crystal	case	functional	remark	energy of substitution [eV]
1T-titanium(IV) sulfide	I substitutional on S, 1/18 substitution	MS-PBEl	doubtful: it includes the strain energy of another functional's geometry	0.48